an isolated pair of neutral Rb and Ta atoms (lowest electronic state found, relative to the separate atoms) was studied in scalar-relativistic PBE0 (remark: not checked against measurements), where its pair potential V(r) at r = 0.35 Å equals 9172.0 eV, its pair potential V(r) at r = 0.4 Å equals 6278.4 eV, its pair potential V(r) at r = 0.45 Å equals 4430.7 eV, its pair potential V(r) at r = 0.5 Å equals 3169.5 eV, its pair potential V(r) at r = 0.6 Å equals 1658.2 eV and its pair potential V(r) at r = 0.7 Å equals 935.3 eV.
Within r2SCAN on HSE06 geometries, a gallium-site vacancy (V_Ga) in zinc-blende gallium monoarsenide (charge 0, spin 3/2, about C3v symmetry, nucleus: As with 4 Ga at 2.45 to 2.47 Å, 7.96 Å from the atom with the most spin, mean of 3 alike) is found to have an eQV_zz/h at the ⁷⁵As nucleus of 9.54 MHz and a ∫(ρ↑ − ρ↓) dV over the atom's Voronoi cell of 0.039 electrons.
Within r2SCAN meta-GGA, the silicon-titanium pair (Si_Zr–Ti_Zr) in monoclinic zirconium(IV) oxide (defect charge 0, C1 point symmetry) (remark: the structure may be metastable in r2SCAN) is found to have a mean separation of the defect's silicon atom from 3 neighbouring oxygen atoms of 1.650 Å and a net μ_spin of 0 Bohr magnetons.
Within rev-vdW-DF2, CCHCHCHCCHO adsorbed on Ir(211) is found to have a shortest C-Ir distance (adsorbate C, surface Ir) of 2.03 Å, a shortest O-Ir distance (adsorbate O, surface Ir) of 2.12 Å, a max. C-C bond length (adsorbate) of 1.51 Å and a r(C–O) within the adsorbate of 1.28 Å.